niobium diboride (NbB2) [P6/mmm], Ir diffusing by the vacancy mechanism, occupying the Nb lattice site, associated with a missing Nb atom by optB86b-vdW on r2SCAN geometries (remark: the same calculation in r2SCAN missed its lab check; an upper bound) → Ea for diffusion at constant cv 4.32 eV
ditungsten carbide (W2C) [P-31m], Bi diffusing by the vacancy mechanism, occupying the W lattice site, associated with a missing W atom by RPBE on r2SCAN geometries (remark: the same calculation in r2SCAN missed its lab check) → Ea for diffusion at constant cv 1.98 eV
PtAl2 [Fm-3m], Bi migration by the vacancy mechanism, on Al's site, paired with a vacancy of Al by PBEsol on r2SCAN geometries (remark: the same calculation in r2SCAN missed its lab check) → Ea for diffusion at constant cv 0.46 eV
titanium silicon carbide (Ti3SiC2) [P63/mmc], Hf diffusing by the vacancy mechanism, occupying the Si lattice site, associated with a missing Si atom by optB86b-vdW on r2SCAN geometries (remark: the same calculation in r2SCAN missed its lab check) → Ea for diffusion at constant cv 1.04 eV
OsAl intermetallic [Pm-3m], Mn diffusing by the vacancy mechanism, occupying the Al lattice site, associated with a missing Al atom by RPBE on r2SCAN geometries (remark: the same calculation in r2SCAN missed its lab check) → Ea for diffusion at constant cv 4.53 eV
tungsten carbide (WC) [P-6m2], Au diffusing by the vacancy mechanism, occupying the W lattice site, associated with a missing W atom by PBEsol on r2SCAN geometries (remark: the same calculation in r2SCAN missed its lab check) → Ea for diffusion at constant cv 3.04 eV
HfC [Fm-3m], Al migration by the vacancy mechanism, on C's site, paired with a vacancy of C by optB86b-vdW on r2SCAN geometries (remark: the same calculation in r2SCAN missed its lab check) → Ea for diffusion at constant cv 2.87 eV
titanium monosilicide (TiSi) [Pnma], Cu diffusing by the vacancy mechanism, Si-site substitution plus Si vacancy, b < c < a cell convention by optB86b-vdW on r2SCAN geometries (remark: the same calculation in r2SCAN missed its lab check; an upper bound) → Ea for diffusion at constant cv 2.80 eV
RhAl [Pm-3m], V migration by the vacancy mechanism, on Al's site, paired with a vacancy of Al by PBEsol on r2SCAN geometries (remark: the same calculation in r2SCAN missed its lab check) → Ea for diffusion at constant cv 2.83 eV
dititanium nitride (Ti2N) [P42/mnm], Bi diffusing by the vacancy mechanism, occupying the Ti lattice site, associated with a missing Ti atom by optB86b-vdW on r2SCAN geometries (remark: the same calculation in r2SCAN missed its lab check) → Ea for diffusion at constant cv 0.06 eV
ScAl [Pm-3m], Co migration by the vacancy mechanism, on Al's site, paired with a vacancy of Al by optB86b-vdW on r2SCAN geometries (remark: the same calculation in r2SCAN missed its lab check; the whole cell distorts, so it may depend on the cell's size; an upper bound) → Ea for diffusion at constant cv 2.32 eV
Ni3Si [Pm-3m], Mn migration by the vacancy mechanism, on Ni's site, paired with a vacancy of Ni by r2SCAN (remark: this method missed its lab check; an upper bound) → Ea for diffusion at constant cv 1.10 eV
zirconium nitride (ZrN) [Fm-3m], Sc diffusing by the vacancy mechanism, occupying the Zr lattice site, associated with a missing Zr atom by r2SCAN (remark: this method missed its lab check) → Ea for diffusion at constant cv 4.42 eV
iridium monosilicide (IrSi) [Pnma], Cu diffusing by the vacancy mechanism, at a Si lattice site with a paired Si vacancy, cell axes ordered b < a < c by PBEsol on r2SCAN geometries (remark: the same calculation in r2SCAN missed its lab check) → Ea for diffusion at constant cv 0.54 eV
RuAl [Pm-3m], Bi migration by the vacancy mechanism, on Ru's site, paired with a vacancy of Ru by r2SCAN (remark: this method missed its lab check; may not be converged with the cell's size; an upper bound) → Ea for diffusion at constant cv 2.14 eV